1. alpha-quartz SiO2 [P3221], vacancy of O, charge +1, spin 1/2, about C1 symmetry, nucleus: O with 2 Si at 1.61 to 1.62 Å, 1.62 Å from the atom with the most spin, the 2nd highest in isotropic coupling's size of 3 such: r2SCAN on HSE06 geometries (remark: this charge is never the stable one; in a test radical the isotropic part was over 25% off the all-electron value) Fermi contact hyperfine coupling a_iso of ¹⁷O -91.4 MHz, oxygen-17 anisotropic hyperfine constant b, defined by A∥ = a + 2b -7.28 MHz
2. m-hafnia, Cu incorporated on the Hf sublattice, charge 0, spin 1/2, about C1 symmetry, nucleus: O with 1 Cu at 1.86 Å and 2 Hf at 2.13 to 2.17 Å, 2.77 Å from the atom with the most spin: DD-PBE0 on HSE06 geometries (remark: a lower, rearranged state exists) Fermi contact hyperfine coupling a_iso of ¹⁷O -6.55 MHz, oxygen-17 anisotropic hyperfine constant b, defined by A∥ = a + 2b -4.43 MHz, ¹⁷O quadrupolar coupling constant CQ -7.24 MHz, spin density integrated over the atom's Voronoi cell 0.025 electrons
3. ordered Hf0.5Zr0.5O2 [Pc, #7], Fe incorporated on the Hf sublattice, polar orthorhombic phase, Hf and Zr in alternate (001) planes, charge 0, spin 3, about C1 symmetry, nucleus: O with 1 Fe at 2.07 Å, 1 Hf at 2.11 Å and 2 Zr at 2.13 to 2.25 Å, 2.07 Å from the atom with the most spin: HSE (remark: a lower, rearranged state exists) Fermi contact hyperfine coupling a_iso of ¹⁷O -8.73 MHz, oxygen-17 anisotropic hyperfine constant b, defined by A∥ = a + 2b -2.84 MHz, ¹⁷O quadrupolar coupling constant CQ -0.90 MHz, nuclear quadrupole coupling asymmetry η 0.88, spin density integrated over the atom's Voronoi cell 0.103 electrons, site-projected net spin of s character (PAW sphere) 0.007 electrons
4. alpha-aluminum oxide, Mg incorporated on the Al sublattice, charge 0, spin 1/2, about C1 symmetry, nucleus: O with 3 Al at 1.84 to 1.91 Å and 1 Mg at 2.10 Å, 2.68 Å from the atom with the most spin: HSE Fermi contact hyperfine coupling a_iso of ¹⁷O -2.67 MHz, oxygen-17 anisotropic hyperfine constant b, defined by A∥ = a + 2b -4.63 MHz, ¹⁷O quadrupolar coupling constant CQ 3.31 MHz, nuclear quadrupole coupling asymmetry η 0.16, spin density integrated over the atom's Voronoi cell 0.024 electrons, site-projected net spin of s character (PAW sphere) 0.001 electrons
5. InGaZnO4 [P2/m], Li on Zn's site next to a vacancy of O, Ga and Zn ordered in rows, charge 0, spin 1/2, on the O site with 3 In and 1 Zn at a mean 2.12 Å, about Cs symmetry, nucleus: O with 1 Zn at 2.03 Å and 3 In at 2.13 to 2.19 Å, 3.94 Å from the atom with the most spin: PBEsol on HSE06 geometries (remark: this charge is never the stable one) Fermi contact hyperfine coupling a_iso of ¹⁷O -70.0 MHz, oxygen-17 anisotropic hyperfine constant b, defined by A∥ = a + 2b -9.03 MHz, ¹⁷O quadrupolar coupling constant CQ 1.43 MHz, spin density integrated over the atom's Voronoi cell 0.067 electrons
6. zincite (zinc(II) oxide), Zn vacancy paired with N incorporated on the O sublattice, charge 0, spin 1/2, about C1 symmetry, nucleus: O with 4 Zn at 1.96 to 2.02 Å, 3.0 Å from the atom with the most spin: HSE (remark: this charge is never the stable one) Fermi contact hyperfine coupling a_iso of ¹⁷O -13.3 MHz, oxygen-17 anisotropic hyperfine constant b, defined by A∥ = a + 2b -3.11 MHz, ¹⁷O quadrupolar coupling constant CQ -0.41 MHz, nuclear quadrupole coupling asymmetry η 0.73, spin density integrated over the atom's Voronoi cell 0.018 electrons, site-projected net spin of s character (PAW sphere) 0.002 electrons
7. bixbyite In2O3 [Ia-3], vacancy of In, charge 0, spin 1/2, on the In site with 6 O at a mean 2.19 Å, about C2 symmetry, nucleus: O with 4 In at 2.16 to 2.23 Å, 2.78 Å from the atom with the most spin, mean of 2 alike: HSE Fermi contact hyperfine coupling a_iso of ¹⁷O -4.71 MHz, oxygen-17 anisotropic hyperfine constant b, defined by A∥ = a + 2b -3.20 MHz, ¹⁷O quadrupolar coupling constant CQ -1.14 MHz, nuclear quadrupole coupling asymmetry η 0.53, spin density integrated over the atom's Voronoi cell 0.017 electrons, site-projected net spin of s character (PAW sphere) 0.001 electrons
8. monoclinic zirconium dioxide, Zr vacancy, charge -1, spin 1/2, about C1 symmetry, nucleus: O with 3 Zr at 2.06 to 2.11 Å, 2.89 Å from the atom with the most spin: HSE (remark: the state is in doubt) Fermi contact hyperfine coupling a_iso of ¹⁷O -3.40 MHz, oxygen-17 anisotropic hyperfine constant b, defined by A∥ = a + 2b -2.37 MHz, ¹⁷O quadrupolar coupling constant CQ 0.69 MHz, nuclear quadrupole coupling asymmetry η 0.63, spin density integrated over the atom's Voronoi cell 0.012 electrons, spin-up minus spin-down p occupation in the atom's PAW sphere 0.010 electrons
9. rutile (titania), Cu incorporated on the Ti sublattice, charge 0, spin 3/2, about C1 symmetry, nucleus: O with 1 Cu at 1.97 Å and 2 Ti at 2.14 to 2.17 Å, 1.97 Å from the atom with the most spin: DD-PBE0 on HSE06 geometries (remark: a lower, rearranged state exists) Fermi contact hyperfine coupling a_iso of ¹⁷O -25.9 MHz, oxygen-17 anisotropic hyperfine constant b, defined by A∥ = a + 2b -36.4 MHz, ¹⁷O quadrupolar coupling constant CQ -11.8 MHz, spin density integrated over the atom's Voronoi cell 0.988 electrons
10. α-quartz germania [P3121, #152], B incorporated on the Ge sublattice, charge 0, spin 1/2, about C1 symmetry, nucleus: O with 2 Ge at 1.74 to 1.75 Å, 2.89 Å from the atom with the most spin: PBEsol on HSE06 geometries Fermi contact hyperfine coupling a_iso of ¹⁷O -9.03 MHz, oxygen-17 anisotropic hyperfine constant b, defined by A∥ = a + 2b -5.02 MHz, ¹⁷O quadrupolar coupling constant CQ -7.16 MHz, spin density integrated over the atom's Voronoi cell 0.030 electrons
11. monoclinic gallium(III) oxide, Co incorporated on the Ga sublattice, charge -1, spin 3/2, on the Ga site with 6 O at a mean 2.00 Å, about Cs symmetry, nucleus: O with 2 Ga at 1.81 Å and 1 Co at 2.00 Å, 2.0 Å from the atom with the most spin: r2SCAN on HSE06 geometries (remark: in a test radical the isotropic part was over 25% off the all-electron value) Fermi contact hyperfine coupling a_iso of ¹⁷O -20.6 MHz, oxygen-17 anisotropic hyperfine constant b, defined by A∥ = a + 2b -1.72 MHz